First-principles data

Within LAK, L10 RhV (r2SCAN structure) (remark: the lattice has imaginary phonons at 295 K in one or more functionals) is found to have a ρλ along the a axis at constant λ of 5.05 ×10⁻¹⁶ Ω m², a ρλ along the c axis at constant λ of 5.90 ×10⁻¹⁶ Ω m² and a constant-mean-free-path ρλ (harmonic mean over the three principal axes) of 5.30 ×10⁻¹⁶ Ω m².
Within DFT-HSE06, Sn3AuNa2 (P6_3/mmc) (r2SCAN structure) is found to have a ρλ along the a axis at constant λ of 75.1 ×10⁻¹⁶ Ω m², a ρλ along the c axis at constant λ of 79.3 ×10⁻¹⁶ Ω m² and a constant-mean-free-path ρλ (harmonic mean over the three principal axes) of 76.5 ×10⁻¹⁶ Ω m².
anti-Th3P4-type La4Sb3 (r2SCAN structure) was studied in DFT-PBEsol (remark: without dispersion, so weakly bound layers or chains may lie too far apart), where its ρ₀λ product (constant mean free path approximation) equals 26.1 ×10⁻¹⁶ Ω m².
body-centered cubic Ba (r2SCAN structure) was studied in LAK (remark: the structure isn't fully relaxed), where its ρ₀λ product (constant mean free path approximation) equals 24.9 ×10⁻¹⁶ Ω m².
Within DFT-PBEsol, Ga (Cmcm) (r2SCAN structure, axes a < c < b) (remark: the lattice has imaginary phonons at 295 K in one or more functionals) is found to have a ρλ along the a axis at constant λ of 7.61 ×10⁻¹⁶ Ω m², a b-axis ρ₀λ figure of merit in the constant-mean-free-path approximation of 7.74 ×10⁻¹⁶ Ω m², a ρλ along the c axis at constant λ of 5.54 ×10⁻¹⁶ Ω m² and a constant-mean-free-path ρλ (harmonic mean over the three principal axes) of 6.80 ×10⁻¹⁶ Ω m².
PdHfSi (Pnma) (r2SCAN structure, axes b < a < c) was studied in DFT-HSE06 (remark: its Fermi surface is small, so slight doping could change this greatly), where its ρλ along the a axis at constant λ equals 197 ×10⁻¹⁶ Ω m², its b-axis ρ₀λ figure of merit in the constant-mean-free-path approximation equals 126 ×10⁻¹⁶ Ω m², its ρλ along the c axis at constant λ equals 256 ×10⁻¹⁶ Ω m² and its constant-mean-free-path ρλ (harmonic mean over the three principal axes) equals 177 ×10⁻¹⁶ Ω m².
TlAuSb (Pna2_1) (r2SCAN structure, axes c < a < b) was studied in DFT-r2SCAN (remark: without dispersion, so weakly bound layers or chains may lie too far apart), where its ρλ along the a axis at constant λ equals 96.6 ×10⁻¹⁶ Ω m², its b-axis ρ₀λ figure of merit in the constant-mean-free-path approximation equals 45.7 ×10⁻¹⁶ Ω m², its ρλ along the c axis at constant λ equals 79.0 ×10⁻¹⁶ Ω m² and its constant-mean-free-path ρλ (harmonic mean over the three principal axes) equals 66.8 ×10⁻¹⁶ Ω m².
Within LAK, RhNb (Pmma) (remark: not checked against measurements; the lattice has imaginary phonons at 295 K in one or more functionals) is found to have a ρλ along the a axis at constant λ of 12.0 ×10⁻¹⁶ Ω m², a b-axis ρ₀λ figure of merit in the constant-mean-free-path approximation of 6.67 ×10⁻¹⁶ Ω m², a ρλ along the c axis at constant λ of 7.63 ×10⁻¹⁶ Ω m² and a direction-averaged ρ₀λ product (constant mean free path approximation) of 8.23 ×10⁻¹⁶ Ω m².
Within r2SCAN+SOC, Zr5Al4 (P63/mcm) (r2SCAN structure) is found to have a ρλ along the a axis at constant λ of 29.6 ×10⁻¹⁶ Ω m², a ρλ along the c axis at constant λ of 11.9 ×10⁻¹⁶ Ω m² and a constant-mean-free-path ρλ (harmonic mean over the three principal axes) of 19.8 ×10⁻¹⁶ Ω m².
Mo5As4 (I4/m) (r2SCAN structure) was studied in r2SCAN+SOC, where its ρλ along the a axis at constant λ equals 38.7 ×10⁻¹⁶ Ω m², its ρλ along the c axis at constant λ equals 9.47 ×10⁻¹⁶ Ω m² and its constant-mean-free-path ρλ (harmonic mean over the three principal axes) equals 19.1 ×10⁻¹⁶ Ω m².
Within DFT-PBEsol, C54-TiSi2 (with a the shortest axis and c the longest) (remark: not checked against measurements) is found to have a ρλ along the a axis at constant λ of 10.8 ×10⁻¹⁶ Ω m², a b-axis ρ₀λ figure of merit in the constant-mean-free-path approximation of 12.1 ×10⁻¹⁶ Ω m², a ρλ along the c axis at constant λ of 13.8 ×10⁻¹⁶ Ω m² and a direction-averaged ρ₀λ product (constant mean free path approximation) of 12.1 ×10⁻¹⁶ Ω m².
Cu4MgY (F-43m) (r2SCAN structure) was studied in DFT-PBEsol, where its ρ₀λ product (constant mean free path approximation) equals 12.9 ×10⁻¹⁶ Ω m².